Calculated properties

## a-ZrO<sub>2</sub>/a-Al<sub>2</sub>O<sub>3</sub> interface with a nearby oxygen vacancy, 3-coordinated site (all Al) in amorphous Al<sub>2</sub>O<sub>3</sub>, 5.2 Å away from interface 2
TASK results
remark: one site in one model; a lower structure may be missing; the same calculation in HSE06 missed its lab check
effective correlation energy U for defect charge q = +1: -1.11 eV

## amorphous Ir<sub>65</sub>B<sub>35</sub> (a-Ir<sub>65</sub>B<sub>35</sub>), generated by melt quenching
DFT (PBEsol) results
remark: a learned potential made the glass
minimum B–B pair distance r<sub>min</sub>: 1.78 Å
smallest distance between boron and iridium atoms: 2.01 Å
minimum Ir–Ir pair distance r<sub>min</sub>: 2.52 Å